Computed values

| formula | symmetry | system | method | remark | result | measured |
|---|---|---|---|---|---|---|
| Sn3GeSSe7 | - | two-dimensional (2D) nanosheet, +2% biaxial strain in its plane | PBEsol | - | hole effective mass mh* harmonically averaged over directions 0.354 m0; strain-induced change in total energy 7.772 meV atom⁻¹; mean in-plane 2D stress (positive = tensile) 1.573 N/m | - |
| PbLaScO4 | I4mm | - | PBEsol | - | hole effective mass mh* harmonically averaged over directions 0.857 m0 | - |
| ZrSi5C6 | P3m1 | - | GFN1-xTB (tight binding) | - | hole effective mass mh* harmonically averaged over directions 1.228 m0; C11 348.6 GPa; C12 110.8 GPa; C13 80.73 GPa; C33 346.8 GPa | - |
| Ge4Se3S | Pc | - | r2SCAN | - | hole effective mass mh* harmonically averaged over directions 0.508 m0 | - |
| SiZrO4 | R-3m | - | PBE | - | hole effective mass mh* harmonically averaged over directions 0.922 m0 | - |
| Nb2O5 | P2/m | -2% uniaxial strain along [010] | PBEsol | - | hole effective mass mh* harmonically averaged over directions 1.793 m0; strain-induced change in total energy 6.727 meV atom⁻¹; stress along the uniaxial loading direction (positive for tension) -6.960 GPa | - |
| LiCuO | I4/mmm | - | PBE | - | hole effective mass mh* harmonically averaged over directions 3.164 m0 | - |
| In2Ga3AlAs6 | P1 | -1.2% biaxial strain in the (001) plane | PBEsol | doubtful: it relaxed to a cell whose proportions differ from the given one's by over 8% | hole effective mass mh* harmonically averaged over directions 0.065 m0; strain-induced change in total energy 3.400 meV atom⁻¹; mean in-plane stress (negative in compression) -1.817 GPa | - |
| B4P2AsSb | Cm | - | LDA | - | hole effective mass mh* harmonically averaged over directions 0.268 m0 | - |
| GaAlAsSb | R3m | - | PBE+D3(BJ) | - | hole effective mass mh* harmonically averaged over directions 0.116 m0 | - |
| Ag2GeO2 | C2/c | - | PBEsol | - | hole effective mass mh* harmonically averaged over directions 0.806 m0 | - |
| WN2 | Fd-3m | +4.5% uniaxial strain along [001] | PBE | doubtful | hole effective mass mh* harmonically averaged over directions 0.214 m0 | - |
| Ga5InN6 | P3m1 | +1% biaxial strain in the (0001) plane, other dimensions held | PBE | - | hole effective mass mh* harmonically averaged over directions 0.466 m0; strain-induced change in total energy 2.882 meV atom⁻¹; mean in-plane stress (negative in compression) 3.679 GPa | - |
| Ge3SiO8 | P2/m | at 10 GPa | vdW-DF-C09 | - | hole effective mass mh* harmonically averaged over directions 1.237 m0 | - |
| HfPtS4 | C2/m | - | rVV10 | - | hole effective mass mh* harmonically averaged over directions 0.824 m0 | - |
| HfO2 | P42/nmc | -2.4% biaxial strain in the (100) plane | GLLB-SC | doubtful | hole effective mass mh* harmonically averaged over directions 1.563 m0 | - |
| LiZnPTe4 | I-4 | - | BLYP | - | hole effective mass mh* harmonically averaged over directions 0.499 m0 | - |
| Ag2TaNbO6 | R-3 | - | PW91 | - | hole effective mass mh* harmonically averaged over directions 1.759 m0 | - |
| Al3GaSb2As2 | Cmm2 | +2.4% biaxial strain in the (001) plane | SCAN | - | hole effective mass mh* harmonically averaged over directions 0.138 m0 | - |
| Pb2SnTiO6 | Fm-3m | at 1.5 GPa | r2SCAN | - | hole effective mass mh* harmonically averaged over directions 0.565 m0 | - |
| W2Mo2SeTe7 | P3m1 | -3% biaxial strain in the (0001) plane, other dimensions held | rev-vdW-DF2 | doubtful | hole effective mass mh* harmonically averaged over directions 0.728 m0; strain-induced change in total energy 25.01 meV atom⁻¹ | - |
| Li2BaSrBr6 | P4/mmm | - | PBE+D3 | - | hole effective mass mh* harmonically averaged over directions 0.726 m0 | - |
| beta-GaSe | - | +2.4% biaxial strain in the (0001) plane, other dimensions held | PBE+D3(BJ) | - | hole effective mass mh* harmonically averaged over directions 0.146 m0; strain-induced change in total energy 9.052 meV atom⁻¹; mean in-plane stress (negative in compression) 2.518 GPa | unstrained GaSe (hexagonal, P63/mmc): hole mass = 0.2 m_e (along c) |
| AlPO4 | I-4 | - | PBEsol | - | hole effective mass mh* harmonically averaged over directions 3.889 m0 | - |
| Y2InGaO6 | P-3m1 | - | mBJ | doubtful | hole effective mass mh* harmonically averaged over directions 2.734 m0 | - |
| Ta2SnTiO8 | I-42m | - | PBE | doubtful | hole effective mass mh* harmonically averaged over directions 4.652 m0 | - |
| Mg2Zn3SeTe4 | Imm2 | - | LDA | - | hole effective mass mh* harmonically averaged over directions 0.278 m0 | - |
| I-AuBr | I41/amd | +1.2% shear strain between [001] and [100] | r2SCAN+D3(BJ) | - | hole effective mass mh* harmonically averaged over directions 0.476 m0; strain-induced change in total energy 0.013 meV atom⁻¹; τ 0.015 GPa | - |
| In4P3As | Cm | +1.5% biaxial strain in the (001) plane, other dimensions held | rSCAN | - | hole effective mass mh* harmonically averaged over directions 0.133 m0; strain-induced change in total energy 5.055 meV atom⁻¹; mean in-plane stress (negative in compression) 2.090 GPa | - |
| AlGaZnO4 | R3m | -3% uniaxial strain along [11-20] | PBE | doubtful | hole effective mass mh* harmonically averaged over directions 1.223 m0 | - |
| Sr2CP2Cl2 | C2/m | - | PW91 | - | hole effective mass mh* harmonically averaged over directions 0.872 m0 | - |
| GeZr2O6 | C2 | - | PBE | doubtful | hole effective mass mh* harmonically averaged over directions 3.443 m0 | - |